Simulation summary

| formula | space group | case | method | remark | ω_max(Γ) [1/cm] |
|---|---|---|---|---|---|
| Sn3As4 | P-43m | - | MACE-MPA-0+D3(BJ) (machine-learned potential) | without LO-TO splitting | 210 |
| KTlO | C2/m | -1.2% uniaxial strain along [010] | DFT (PBEsol) | without LO-TO splitting | 358 |
| Ta2NbRe4 | C2/m | - | MACE-MPA-0 (machine-learned potential) | without LO-TO splitting | 215 |
| K2UO4 | I4/mmm | - | DFT (PBEsol) | without LO-TO splitting | 684 |
| Zr2MnFeIr2Al2 | P-4m2 | - | rVV10 | without LO-TO splitting | 326 |
| FeMgIn3 | Pm-3m | - | PET-OMat-S (machine-learned potential) | not the ground state; without LO-TO splitting | 289 |
| TiPt2Al | P4/mmm | - | HISS | without LO-TO splitting | 380 |
| La2AlSi2 | Immm | - | MACE-MPA-0 (machine-learned potential) | without LO-TO splitting | 281 |
| HgZn3S3Se | P3m1 | - | DFT (PBEsol) | without LO-TO splitting | 330 |
| MgHg7O8 | Cm | - | SevenNet-l3i5 (machine-learned potential) | without LO-TO splitting | 559 |
| Ti3Pt2Ni | P21/m | - | DFT (r2SCAN) | doubtful: it relaxed to a cell whose proportions differ from the given one's by over 8%; without LO-TO splitting | 285 |
| NpIr2Si2 | P4/nmm | uniaxial strain ∥ [001]: +2.25% | DFT (PBEsol) | not the ground state; without LO-TO splitting | 443 |